r2SCAN gives PdRhMn<sub>2</sub> in Fm-3m, #225 (remark: the magnetic order is undecided) a net moment of 2.31 μB/atom.